{"formula": "one H2O molecule on free-standing monolayer h-BN with a ten-atom hole (two fused rings) whose 8 rim atoms each carry one H", "case": "the relaxed defect's two sides differ, and one is called the upper, dissociated", "xc": "r²SCAN+rVV10", "remark": "bonds of the sheet break open; the molecule pulls one of the sheet's atoms from its place; H2 comes free of the sheet; one such state, which may not be the lowest", "Bader charge of the molecule's atoms together [e]": -2.05, "shortest O(molecule)–B(sheet) distance [Å]": 1.38, "shortest O(molecule)–H(sheet) distance [Å]": 0.97, "shortest H(molecule)–B(sheet) distance [Å]": 1.19, "shortest distance from the molecule's H to the sheet's H [Å]": 0.74, "total spin magnetic moment [Bohr magnetons]": 0.00}